LDA gives rhombohedral In4P2BiSb in R3m, rhombohedral a formation energy per atom of -0.06 eV/atom.
SCAN predicts that rhombohedral LaScB2Se6 in R-3, rhombohedral (remark: doubtful: it includes the strain energy of another functional's geometry) has a formation energy per atom of -1.02 eV/atom.
PBEsol gives rhombohedral MgZn5O6 in R3, rhombohedral a formation energy per atom of -1.70 eV/atom.
PBE predicts that Ba2TiPbO6 in P4/mmm (remark: doubtful: it includes the strain energy of another functional's geometry) has a formation energy per atom of -2.36 eV/atom.
PBEsol predicts that orthorhombic Cd3Zn3C2Te2 in Cmm2, orthorhombic (remark: doubtful: it includes the strain energy of another functional's geometry) has a formation energy per atom of 0.49 eV/atom.
LDA gives rhombohedral Ru2CoPdSi8 in R-3m, rhombohedral (remark: doubtful: it includes the strain energy of another functional's geometry) a formation energy per atom of -0.38 eV/atom.
r²SCAN+SOC predicts that trigonal Y3Sc2InAs6 in P3m1, trigonal (remark: doubtful: it includes the strain energy of another functional's geometry) has a formation energy per atom of -1.43 eV/atom.
PBE predicts that orthorhombic SnSiO4 in Cmmm, orthorhombic has a formation energy per atom of -1.86 eV/atom.